Simulation summary

bare C54-TiSi2(001), etch step HBr(g) → Br (on 1 Ti) + H (on 1 Si and 1 Ti) (HBr breaking its H-Br bond), 1.57 nm² cell by r2SCAN+rVV10 (remark: not checked against measurements; no saddle was found; the surface is metastable, as it has a lower form) → E_TS − E_IS 0.00 eV
amorphous InGaZnO4 of low density (5.53 g/cm³), O atom (of a hydroxyl; neighbours Ga at 1.95 Å (which has 4 O), Ga at 2.17 Å (5 O), Zn at 2.20 Å (5 O); H at 0.976 Å; 0.98 Å from the defect) at interstitial H (charge +1; as a hydroxyl; nearest metals Ga at 2.4 Å, Ga at 2.6 Å, Zn at 2.6 Å, Zn at 2.9 Å and Ga at 3.0 Å) by LAK ΔSCF on r2SCAN geometries (remark: a learned potential made the glass; without the cell's charged background, about 0.2 eV higher per unit of positive charge) → core-electron binding energy shift ΔCEBE of O 1s from the O mean in the defect-free film 2.25 eV
OH-terminated amorphous SiO2 (4.1 OH nm⁻²), reaction O-H* + Hf(MeCp)2Me(OMe) → O-Hf(MeCp)2Me* + MeOH (Hf(MeCp)2Me(OMe) = methoxo(methyl)bis(methylcyclopentadienyl)hafnium) at a full inhibitor layer of butylphosphonic acid (bound by BuPO3H2 + OH* → PC4H10O3* + H2O; 3.4 per nm²), 1.45 nm² cell by HSE06-D3(BJ)//r2SCAN+rVV10 (remark: not checked against measurements; a spectator ligand has slipped on or left its metal; one patch of a glass that a learned potential made; the slab has a lower form) → energy of the adsorbed products relative to the separated reactants 2.36 eV
F-covered Si(100) at 8.5 F atoms/nm², starting from the clean p(2×2) buckled-dimer surface, removal of one surface atom as SiF2(g), 1.18 nm² cell by HSE06//r2SCAN+rVV10 (remark: not checked against measurements; a rebuilt layer, which a real surface needn't reach; an upper bound) → energy cost of removal at the easiest site found, with any ligands abstracted from the surface 2.91 eV
hydroxylated monoclinic HfO2 (-111) facet with 2.3 terminal OH and 2.3 μ-OH groups per nm², intact adsorbed ZrCp(NMe2)3, coverage 0.76 per nm² by r2SCAN on r2SCAN+rVV10 geometries → adsorption-induced vacuum level shift ΔE_vac (relative to the surface without adsorbate) -1.01 eV
wet-etch step in which aqueous HF cleaves the Si-Si bond of the SiH2(OH)-Si(SiH3)(GeH3)2 cluster representing SiGe, 3 further explicit waters, etchant at 1 mol/L, associative path by PBE0-D3(BJ)/SMD//B3LYP-D4 (remark: this method missed its lab check) → Gibbs energy change ΔG for forming the prereaction complex from the separated reactants at 25 °C 16.1 kJ/mol, relative Gibbs free energy of TS1 (Si-F bond forming and 2 H transfers, 25 °C, separated reactants set to zero) 56.2 kJ/mol, relative free energy ΔG of the adduct IM1 at 25 °C (separated reactants taken as zero) 47.7 kJ/mol, ΔG(TS2, Si–Si cleavage) vs. separated reactants at 25 °C 66.6 kJ/mol, free energy of intermediate 2, with the bond cleaved and a new group on the centre, relative to the isolated reactants at 25 °C 47.8 kJ/mol, relative Gibbs energy of the post-reaction complex (25 °C, separated reactants as zero) -64.6 kJ/mol
clean ruthenium (0001) surface, pentakis(dimethylamido)tantalum adsorbed on a full inhibitor layer of bis(dimethylamino)dimethylsilane (bound by SiMe2(NMe2)2 → SiC6H17N2* + ½ H2; 1.9 per nm²), 1.57 nm² cell, gas at 10 Pa by transition-state theory on rev-vdW-DF2//r2SCAN+rVV10 (remark: not checked against measurements; with estimated vibrations) → log10 of the fractional coverage of physisorbed or chemisorbed intact molecules in equilibrium with the gas at 250 °C, not counting reactions -10.8
theta-Al2O3, V_{Al}-V_{O} pair, charge +2, spin 3/2, on the Al site with 4 O at a mean 1.77 Å and the O site with 3 Al at a mean 1.83 Å, about Cs symmetry, nucleus: O with 2 Al at 1.90 to 1.91 Å, with the most spin by DD-PBE0 on HSE06 geometries (remark: the ground state is unsure) → ¹⁷O hyperfine coupling (A_xx + A_yy + A_zz)/3 -17.3 MHz, b(¹⁷O) in A∥ = a + 2b -45.0 MHz, ¹⁷O nuclear quadrupole coupling e²Qq/h -16.0 MHz, Voronoi spin population of the atom 0.933 electrons
CHOH* dissociation into CH* and OH* on Mo(321) by optB88-vdW//rev-vdW-DF2 (remark: not checked against measurements) → reaction energy for separately adsorbed reactants and products -2.32 eV
free-standing (011) slab of polar orthorhombic (Pca21) ZrO2 with 4 cation layers, polar axis c, with 1 × (OH⁻ added on the positive face and H⁺ added on the negative face) per 38 Å² cell by r2SCAN+rVV10 (remark: not checked against measurements) → average M–O_2c bond length on the positive polar face 1.98 Å, mean net Bader charge of O coordinated to 2 metal atoms at the positive polar face -1.25 e, average M–O_3c bond length on the positive polar face 2.11 Å, mean net Bader charge of O coordinated to 3 metal atoms at the positive polar face -1.30 e, average length of the bond from OH to its 1 coordinating metal ion at the positive polar termination 1.94 Å, mean q_Bader of OH bound to 1 cation (P+ surface) -0.63 e
stepped (000-1) surface of 4H-SiC (bilayer step height), all other surface sites capped by H, reaction F* + H* → HF(g) (recombinative desorption) at two neighbouring atoms of a step's edge (Si-F and Si-H), 2.62 nm² cell by rev-vdW-DF2//r2SCAN+rVV10 (remark: not checked against measurements; a structure isn't fully relaxed; its electronic state is in doubt) → ΔE_rxn (separated products) 4.47 eV
orthorhombic Pca2_1 HfO2:Zr with Zr on 50% of cation sites and the dopants put into adjacent cation planes in turn, the planes normal to the polar phase's c axis, stress-free, Hf16Zr16O64 cell by r2SCAN+rVV10 → mass density ρ 8.272 g cm⁻³, effective IR-active phonon frequency 310 1/cm
zinc-blende GaSb [F-43m], Ge_{Ga} center, charge +1, no free-carrier scattering by PBEsol (partly with r2SCAN force constants) + T-matrix and Boltzmann transport (remark: the same calculation in r2SCAN missed its lab check on dopants that give free carriers; the defect's scattering is probably a little low; the change in the bonds probably reaches beyond the atoms calculated; the host's gap nearly or wholly closes in this functional) → n_defect for a 10% reduction in κ_L at 300 K 1.8e+20 cm⁻³
lone Ir adatom on an Ag-doped Ir(111) surface (1/4 of top-layer sites substituted) by RPBE (remark: the same calculation in r2SCAN+rVV10 missed its lab check on metal adatoms; the added element's arrangement is assumed) → adatom binding energy relative to the free atom (negative = bound) -5.291 eV